aqueous Sn(OH)₃-OSn(OH)₃ + OH⁻ reaction (Sn–O cleavage, SnO₂ cluster model), 1 M etchant, +6 explicit H2O, hydrolytic cleavage by r2SCAN-D4/SMD//B3LYP-D4 (remark: this method missed its lab check; includes the metal's uptake of water; the metal may hold too few waters; forms with a further bridge, which can be much lower, were left out) -> ΔG of the product complex vs. separated reactants (25 °C) -159.6 kJ mol⁻¹